First-principles data

r²SCAN+U gives LaO7Si2Ti (No. 5) a mean atomic spin moment of titanium including its induced spin density of 1 μB. r²SCAN+rVV10 gives Ag2CuSSe3Sn (No. 8) an Ag 4d PDOS at EF (states/eV/Ag atom) of 0.33, a Cu 3d PDOS at EF (states/eV/Cu atom) of 0.72, a Sn 5s PDOS at EF (states/eV/Sn atom) of 0.012, a Sn 5p PDOS at EF (states/eV/Sn atom) of 0.039, a Se 4p PDOS at EF (states/eV/Se atom) of 0.81 and a S 3p PDOS at EF (states/eV/S atom) of 0.54. r²SCAN shifted to the HSE06 gap gives N7P3Sc2 (No. 113) a n∞ of 2.24, a clamped-ion dielectric permittivity ε(∞) of 5.00, an index of refraction at 589 nm of 2.29, a long-wavelength refractive-index anisotropy of 0.079, a 589 nm birefringence of 0.089 and a νd of 31. r²SCAN+rVV10 gives BaPdSr3 (No. 7) a closest Sr–Pd contact distance of 2.99 Å and a closest Ba–Pd contact distance of 3.02 Å. r²SCAN gives NiRuY2 (No. 38) a volume of 20.9 Å³ per atom. r²SCAN gives AsCu3O4 (No. 215) a Cu 3d PDOS at EF (states/eV/Cu atom) of 0.55, an As 4s PDOS at EF (states/eV/As atom) of 0.007, an As 4p PDOS at EF (states/eV/As atom) of 0.007 and an O 2p PDOS at EF (states/eV/O atom) of 0.10. r²SCAN gives Sr2Zn5Ga3 (P-4m2) a σ_abs/V for a small spherical nanoparticle in water at λ = 400–700 nm of 17 μm²/μm³ and a σ_abs/V for a small spherical nanoparticle in water at λ = 700–1350 nm of 5.5 μm²/μm³. r²SCAN+rVV10 gives Cl6K2Np (No. 12) a me* at 8° from the ab-plane normal of 8.0 m_e, an electron mass parallel to the b-axis of 11 m_e and an electron effective mass along a direction 8° from [100] of 15 m_e.